alpha-quartz SiO2 in P3_221, trigonal, magnesium–phosphorus complex (Mg_Si–P_Si), charge state -1 by r2SCAN => atoms-in-molecules (AIM) charge of one silicon atom 4.1 Å from the defect's center 3.21 e, atoms-in-molecules (AIM) charge of one oxygen atom 4.5 Å from the defect's center -1.62 e, atoms-in-molecules (AIM) charge of one silicon atom 4.5 Å from the defect's center 3.23 e